| Compound | Space group | System | Method | Surface energy γ [J/m²] |
|---|---|---|---|---|
| K2YO2 | P-3m1 | (01-11) surface | r2SCAN meta-GGA | 0.25 |